Computed values

derived from VASP (r2SCAN) and from the RPA on formation and cohesion (on r2SCAN's orbitals) run on YIrC2 in Amm2 finished: absolute deviation of the functional's formation energy E_f from the RPA value = 0.05 eV/atom